orthorhombic V4HfO12 (space group Pbcn, no. 60) by DFT-r2SCAN -> maximum IR mode intensity 4124 km/mol per formula unit, total integrated infrared absorption intensity per unit volume 69.42 km/mol per Å³, IR intensity ratio I_max/ΣI 19 %, highest zone-centre vibrational wavenumber excluding the longitudinal-optical (LO) shift 1087 cm^-1